Simulation summary

- La2CaSnO6 (R-3): HSEsol calculated band gap 5.7 eV
- Y2IrIn (P4/mmm): GGA-PBEsol (remark: doubtful) mean Fermi velocity 3.405 10⁵ m/s
- thallium hexachloroplatinate (Fm-3m): DFT-LDA calculated band gap 1.4 eV
- CdB2C2 (Pnnm): SOGGA volume 11 Å³/atom
- Sn3Si2Ge (Imm2), -1% biaxial strain in the (001) plane: r²SCAN volume 27 Å³/atom
- AgCl3 (R-3m): vdW-DF-cx (remark: doubtful: it relaxed to a cell whose proportions differ from the given one's by over 8%) lowest optical phonon at the zone centre (negative if imaginary) 85.18 cm⁻¹
- Ge2MnSe4 (R-3m), at 1 GPa: HSE density of states within about 0.2 eV of the Fermi level 0.268 states/eV per atom, spin polarisation near the Fermi level 32.03 %, largest spin moment on one atom 4.218 μB
- Mg2CdHg4S7 (R3m): PET-MAD-S 1.6+D3(BJ) (machine-learned potential) lowest optical phonon at the zone centre (negative if imaginary) 15.89 cm⁻¹
- AgBrCl (P21/m), -1% uniaxial strain along [010]: GFN1-xTB (tight binding) (remark: doubtful: it relaxed to a cell whose proportions differ from the given one's by over 8%) lowest optical phonon at the zone centre (negative if imaginary) 27.23 cm⁻¹
- ordered GaSb0.75P0.25 (P-43m), -3% uniaxial strain along [111]: HISS calculated smallest direct gap 1.063 eV, energy relative to the unstrained cell 9.543 meV/atom, uniaxial stress, positive in tension -3.917 GPa
- Al3Ga2P3Se3 (Pmm2): optB88-vdW (remark: doubtful: it includes the strain energy of another functional's geometry) energy of mixing from Ga5P3Se3 and Al5P3Se3 in the Pmm2 structure -7.191 meV/atom
- GeSi6C (R3m): r²SCAN volume 18 Å³/atom